Calculated properties

PBE gives In5Ga2P4As3 in R3m, No. 160 (+3% biaxial strain in the (11-20) plane, other dimensions held) a mean NN distance of 2.595 Å, a minimum distance from Ga to its nearest neighbors of 2.545 Å and a largest Ga–ligand distance in the first coordination shell of 2.605 Å. PBEsol gives Li2PbWO6 in P4/m, No. 83 (on the lattice of Li2GeWO6) a mean NN distance of 1.931 Å and a mean Pb-site bond distance (CN = 6) of 2.012 Å. PBEsol gives PdAu in R-3m, No. 166 (+2.25% biaxial strain in the (0001) plane, other dimensions held) a mean NN distance of 2.828 Å, a minimum distance from Au to its nearest neighbors of 2.828 Å and a largest Au–ligand distance in the first coordination shell of 2.881 Å. PBE gives a sheet of Mo3S5Te (on the lattice of Hf3S5Te) a mean NN distance of 2.401 Å, a height difference Δz between the highest and lowest atoms of 2.831 Å and a mean Mo-site bond distance (CN = 5) of 2.517 Å. PBEsol predicts that Hf4C3N in R-3m, No. 166 (+2.4% biaxial strain in the (11-20) plane, other dimensions held) has a mean NN distance of 2.293 Å, a minimum distance from C to its nearest neighbors of 2.270 Å and a largest C–ligand distance in the first coordination shell of 2.388 Å. PBEsol gives HGaO2 in Pmn21 (on the lattice of HInO2) a mean NN distance of 1.453 Å and a mean Ga-site bond distance (CN = 6) of 2.162 Å. PBEsol predicts that chromium monocarbide (CrC) in P-6m2, No. 187 (on the lattice of WC) has a mean NN distance of 2.193 Å and a mean Cr-site bond distance (CN = 6) of 2.193 Å. PBEsol predicts that Ni3Sb in P63/mmc, No. 194 (+1.5% biaxial strain in the (0001) plane, other dimensions held) has a mean NN distance of 2.588 Å, a minimum distance from Ni to its nearest neighbors of 2.575 Å and a largest Ni–ligand distance in the first coordination shell of 2.725 Å.